## niobium phosphide (NbP) in I4_1md, (110) slab, 3.5 Å film
DFT (PBEsol) results
surface energy γ: 2.4 J/m2

## ZrCuInBi in P4/nmm, (100) surface, 4.2 Å film
DFT (PBE) results
surface energy γ: 0.6 J/m2